According to HSE06 hybrid DFT, a defect pair of H at an interstitial site and a Sr atom occupying a Hf lattice site in ferroelectric orthorhombic HfO₂ (remark: shallow levels aren't counted) has a lowest stable q of -3 e.

According to HSE06 hybrid DFT, a defect pair of a N atom occupying an O lattice site and a Cl atom occupying an O lattice site in monoclinic O₂Zr (remark: shallow levels aren't counted) has a lowest stable q of -1 e.

According to HSE06 hybrid DFT, B on Ga's site next to Li on Ga's site in wurtzite GaN in P63mc (remark: shallow levels aren't counted) has a lowest stable q of -2 e.

At the HSE06 hybrid DFT level, Mg on Al's site next to Mg on Al's site in α-Al2O3 in R-3c (remark: shallow levels aren't counted) shows a lowest stable q of -2 e.

At the HSE06 hybrid DFT level, Ga on Si's site next to S on O's site in alpha-quartz SiO2 in P3221 (remark: shallow levels aren't counted) shows a lowest stable q of -1 e.

According to HSE06 hybrid DFT, a defect pair of a Ta atom occupying a Hf lattice site and a Sr atom occupying a Hf lattice site in HfO₄Zr in Pc (modeled as an ordered alloy) (remark: Sr_Hf–Ta_Hf(-6) can rearrange into a lower defect; some electrons of Sr_Hf–Ta_Hf(-6) may be the host's own; Sr_Hf–Ta_Hf(-6) may not be converged; shallow levels aren't counted) has a lowest stable q of -6 e.

According to HSE06 hybrid DFT, a defect pair of a Ti atom occupying a Si lattice site and antisite Si on the N sublattice in beta-N₄Si₃ (remark: some electrons of Si_N–Ti_Si(-4) may be the host's own; Si_N–Ti_Si(-4) may not be converged; shallow levels aren't counted) has a lowest stable q of -4 e.

At the HSE06 hybrid DFT level, Hf on Ga's site next to S on O's site in beta-Ga2O3 in C2/m (remark: shallow levels aren't counted) shows a lowest stable q of 1 e.